Simulation summary

SnPbSi (P3̄m1), same cell size and shape as SnGeSi by hybrid DFT (HSE06) => calculated band-gap energy 0.00 eV